Calculated properties

## GeSi7 in Amm2
CHGNet 0.3.0 (machine-learned potential) results
remark: without LO-TO splitting
highest Γ-point phonon frequency: 396 cm-1

## Mg2TiGeO6 in R3, on the lattice of Mg2SnGeO6
r²SCAN results
remark: doubtful
conduction-band effective mass: 2.32 m0

## CrMoN2 in Pmm2, -1% biaxial strain in the (001) plane
PBEsol results
volume per atom: 8.8 Å3/atom

## HfZrO4 in P-4m2, +2.4% biaxial strain in the (001) plane
MACE-MPA-0+D3(BJ) (machine-learned potential) results
remark: without LO-TO splitting
highest Γ-point phonon frequency: 619 cm-1